DFT results

Compound	Case	Theory	Remark	Result
an isolated pair of neutral Mg and Bi atoms	lowest electronic state found, relative to the separate atoms	scalar-relativistic PBE0	not checked against measurements	pair potential V(r) at r = 0.25 Å 9414.4 eV; pair potential V(r) at r = 0.3 Å 6062.5 eV; pair potential V(r) at r = 0.35 Å 4103.7 eV; pair potential V(r) at r = 0.4 Å 2878.2 eV; pair potential V(r) at r = 0.45 Å 2063.4 eV; pair potential V(r) at r = 0.5 Å 1506.1 eV
an isolated pair of neutral Na and Zr atoms	lowest electronic state found, relative to the separate atoms	scalar-relativistic Hartree-Fock	not checked against measurements	pair potential V(r) at r = 1.8 Å 5.233 eV; pair potential V(r) at r = 2 Å 3.005 eV; pair potential V(r) at r = 2.2 Å 1.787 eV; pair potential V(r) at r = 2.4 Å 1.067 eV; pair potential V(r) at r = 2.6 Å 0.628 eV; pair potential V(r) at r = 2.8 Å 0.324 eV
single gas-phase pair of neutral Cu and Ga atoms	lowest-lying state found, measured from the free-atom dissociation limit	scalar-relativistic LDA	not checked against measurements	pair potential V(r) at r = 1.2 Å 34.19 eV; pair potential V(r) at r = 1.3 Å 20.28 eV; pair potential V(r) at r = 1.4 Å 11.49 eV; pair potential V(r) at r = 1.5 Å 5.942 eV; pair potential V(r) at r = 1.6 Å 2.405 eV; pair potential V(r) at r = 1.8 Å -1.274 eV
single gas-phase pair of neutral H and Ru atoms	lowest-lying state found, measured from the free-atom dissociation limit	scalar-relativistic PBE0	not checked against measurements	pair potential V(r) at r = 0.25 Å 581.1 eV; pair potential V(r) at r = 0.3 Å 401.2 eV; pair potential V(r) at r = 0.35 Å 284.8 eV; pair potential V(r) at r = 0.4 Å 204.6 eV; pair potential V(r) at r = 0.45 Å 148.2 eV; pair potential V(r) at r = 0.5 Å 108.0 eV
single gas-phase pair of neutral Be and Ag atoms	lowest-lying state found, measured from the free-atom dissociation limit	scalar-relativistic PBE0	not checked against measurements	pair potential V(r) at r = 0.125 Å 8636.9 eV; pair potential V(r) at r = 0.15 Å 6267.2 eV; pair potential V(r) at r = 0.2 Å 3708.3 eV; pair potential V(r) at r = 0.25 Å 2385.2 eV; pair potential V(r) at r = 0.3 Å 1580.9 eV; pair potential V(r) at r = 0.35 Å 1077.7 eV
an isolated pair of neutral Pd and Cs atoms	lowest electronic state found, relative to the separate atoms	scalar-relativistic ωB97M-V	not checked against measurements	pair potential V(r) at r = 2.4 Å -1.021 eV
single gas-phase pair of neutral Se and Ag atoms	lowest-lying state found, measured from the free-atom dissociation limit	scalar-relativistic CCSD(T)	not checked against measurements	pair potential V(r) at r = 0.45 Å 3290.3 eV; pair potential V(r) at r = 0.5 Å 2341.4 eV; pair potential V(r) at r = 0.6 Å 1282.3 eV; pair potential V(r) at r = 0.7 Å 763.2 eV; pair potential V(r) at r = 0.8 Å 471.2 eV; pair potential V(r) at r = 0.9 Å 291.2 eV
single gas-phase pair of neutral Sr and Cs atoms	lowest-lying state found, measured from the free-atom dissociation limit	scalar-relativistic MP2	not checked against measurements	pair potential V(r) at r = 0.4 Å 5597.6 eV; pair potential V(r) at r = 0.45 Å 4003.2 eV; pair potential V(r) at r = 0.5 Å 2975.9 eV; pair potential V(r) at r = 0.7 Å 1031.9 eV; pair potential V(r) at r = 0.8 Å 631.1 eV; pair potential V(r) at r = 0.9 Å 409.2 eV